With DFT-r2SCAN, we obtain for H_i at the Si-terminated core of the Lomer dislocation in C1 Si1 in #216 (Burgers vector 1/2⟨110⟩, line along ⟨110⟩, glide plane (001), core structure: 5/7 ring, one defect per 12.3 Å of line) (remark: not checked against measurements; the crystal between the cell's cores is strongly sheared) a Fermi level above the bulk VBM at which the defect at the core changes between charge states +1 and 0 of 1.45 eV and a charge transition level ε(+1/-1) in the bulk, relative to the VBM of 1.30 eV.